{"formula": "Zr₅P₂Se₄", "sg": "C2/m", "case": "neutral native P interstitial (Pᵢ), 33-atom host supercell, chemical potentials taken from the elemental phases", "xc": "HSE06+D3(BJ)", "remark": "doubtful: it includes the strain energy of another functional's geometry", "formation energy E_f [eV]": 1.47}
{"formula": "Cu3Zn", "sg": "I4/mmm", "case": "Ni substituting for Cu (site 2 of 2), 1 in 24", "xc": "r2SCAN", "cell parameter a [Å]": 3.592, "c-axis lattice parameter [Å]": 7.353, "mean dopant-site bond length (CN = 12) [Å]": 2.547, "volume change per atom [%]": -0.419}
{"formula": "(110)-oriented CoMo₄Ta₅ surface", "sg": "P4/mmm", "case": "slab thickness = 9.0 Å", "xc": "HSE06", "computed energy band gap [eV]": 0.00}
{"formula": "La2PtSe", "sg": "R-3m", "case": "S substituting for Se, 1 in 7", "xc": "HSE06", "density of states within about 0.4 eV of the Fermi energy [states/eV per atom]": 0.571}
{"formula": "NiSi", "case": "(001) slab, thickness ≈ 8 Å, Pt substituted for the outermost Ni", "xc": "PBEsol", "density of states within about 0.2 eV of the Fermi energy [states/eV per atom]": 0.375}
{"formula": "PdBaSi₃", "sg": "I4mm", "case": "Sn substitutional on Si (Sn_Si) (5-fold site), substituted fraction x = 1/15", "xc": "PET-OMat-S (machine-learned potential)", "substitution energy E_sub [eV]": -0.09}
{"formula": "(110)-oriented Ga₄AgCa surface", "sg": "C2/m", "case": "slab thickness = 10.2 Å", "xc": "r2SCAN+D3(BJ)-ATM", "remark": "doubtful: the cells may differ in a second way, such as a distortion that only some of them made, so their differences needn't come from the stated change", "electron work function [eV]": 4.10}
{"formula": "(010)-oriented Co₃Mn₂Si surface", "sg": "Cmmm", "case": "slab thickness = 11.9 Å", "xc": "HISS", "computed energy band gap [eV]": 0.00}
{"formula": "(001)-oriented MgBa₂O₃ surface", "sg": "C2/c", "case": "slab thickness = 18.7 Å", "xc": "HISS", "ionization energy [eV]": 5.43}
{"formula": "Pd₁₀SeS", "sg": "P1̄", "xc": "MS-B86bl", "heat of formation [eV/atom]": -0.04}
{"formula": "Sc₅Sb₄Se", "sg": "I4/m", "xc": "HSE06", "atomic volume [Å³/atom]": 24.2}
{"formula": "YCu4Ga8", "sg": "C2/m", "case": "neutral C interstitial, 26-atom cell", "xc": "r2SCAN", "maximum displacement of a host atom from its unrelaxed position [Å]": 0.142}
{"formula": "La4Au3Ag", "sg": "Pm", "xc": "r2SCAN", "cell parameter a [Å]": 5.937, "unit-cell edge length b [Å]": 4.896, "c-axis lattice parameter [Å]": 7.665}
{"formula": "Sr3PtGa3Ge2", "sg": "P-62m", "xc": "MACE-MPA-0 (machine-learned potential)", "wavenumber of the lowest-lying optical phonon at the Brillouin zone centre (negative if imaginary) [cm^-1]": 54.21}
{"formula": "Ti4TaV3C4", "sg": "R3m", "case": "Zr substituting for Ti (site 2 of 2), 1 in 8", "xc": "r2SCAN+SOC", "density of states within about 0.4 eV of the Fermi energy [states/eV per atom]": 0.738}
{"formula": "ZrHf₄SSe₉", "sg": "Cm", "xc": "PET-MAD-S 1.6+D3(BJ) (machine-learned potential)", "compression modulus [GPa]": 34}
{"formula": "delafossite PdCoO2", "sg": "R-3m", "xc": "vdW-DF2", "density of states within about 0.4 eV of the Fermi energy [states/eV per atom]": 0.346}
{"formula": "(112̄0)-oriented Pd₄LaCaGe₂ surface", "sg": "P6̄m2", "case": "slab thickness = 10.9 Å", "xc": "PBEsol", "surface energy per unit area [J/m²]": 1.18}
{"formula": "(100)-oriented CuCsF₃ surface", "sg": "P4/mbm", "case": "slab thickness = 6.4 Å", "xc": "PBEsol+DMFT", "largest long-lived d-shell local moment in the paramagnetic state [μ_B]": 0.956, "largest instantaneous d-electron local moment [μ_B]": 0.983}
{"formula": "Sn₃In₂S₇", "sg": "P2₁/m", "case": "neutral Sn-site vacancy (V_Sn) (site 2 of 3), 48-atom host supercell, chemical potentials taken from the elemental phases", "xc": "r2SCAN", "formation energy E_f [eV]": 1.28}
{"formula": "3R-CuCNS", "case": "Hf substitutional on Cu (Hf_Cu), substituted fraction x = 1/8", "xc": "SCAN0", "computed highest occupied to lowest unoccupied eigenvalue gap [eV]": 1.924, "net spin magnetic moment per cell [μ_B]": 3, "largest local magnetic moment (spin contribution) [μ_B]": 1.221}
{"formula": "double perovskite Ba2MoNiO6", "sg": "Fm-3m", "xc": "PBEsol", "remark": "not the ground state", "computed largest gap near EF [eV]": 0.751, "computed highest occupied to lowest unoccupied eigenvalue gap [eV]": 0.751}
{"formula": "(001)-oriented Pd₁₀Mn surface", "sg": "C2/m", "case": "slab thickness = 17.7 Å", "xc": "PBEsol", "net spin moment [μ_B/atom]": 0.46}
{"formula": "SnNi₂Ce₂", "sg": "Immm", "xc": "PBEsol", "density of states within about 0.2 eV of the Fermi energy [states/eV per atom]": 2.145, "spin polarisation of the electronic states near the Fermi level [%]": 26.94, "largest local magnetic moment (spin contribution) [μ_B]": 0.246}
{"formula": "M-YTaO4", "sg": "C2/c", "case": "Nb substituting for Y, 1 in 4", "xc": "r2SCAN", "remark": "doubtful", "largest local magnetic moment (spin contribution) [μ_B]": 1.219}
{"formula": "ZnScMg₂", "sg": "I4/mmm", "case": "Ta substitutional on Sc (Ta_Sc), substituted fraction x = 1/10", "xc": "optB88-vdW", "remark": "doubtful: it includes the strain energy of another functional's geometry", "substitution energy E_sub [eV]": 1.64}
{"formula": "GaZnSc₂", "sg": "P4/mmm", "case": "Si substitutional on Ga (Si_Ga), substituted fraction x = 1/8", "xc": "PBEsol", "density of states within about 0.4 eV of the Fermi energy [states/eV per atom]": 0.630}
{"formula": "Zr2CrN3", "sg": "Immm", "case": "(010) surface, 9.0 Å film", "xc": "LDA", "electron work function [eV]": 2.99}
{"formula": "GeSSe", "sg": "Pmm2", "case": "sheet, 2 layers", "xc": "r2SCAN+rVV10", "computed energy band gap [eV]": 0.41}
{"formula": "(101)-oriented Zn₂Cu₄Y surface", "sg": "I4/mmm", "case": "slab thickness = 3.9 Å", "xc": "HSE06", "remark": "doubtful: it includes the strain energy of another functional's geometry", "surface energy per unit area [J/m²]": 1.39}
{"formula": "In₂AuAgO₄", "sg": "P2/m", "xc": "r2SCAN", "conduction-band effective mass [m_0]": 0.60}
{"formula": "Sn₄ZrS₆Se₄", "sg": "P3m1", "case": "N substitutional on S (N_S) (site 4 of 6), substituted fraction x = 1/18", "xc": "r2SCAN+D3(BJ)", "cell parameter a [Å]": 3.713, "c-axis lattice parameter [Å]": 30.08, "mean dopant-site bond length (CN = 3) [Å]": 2.224, "volume change per atom [%]": -0.916}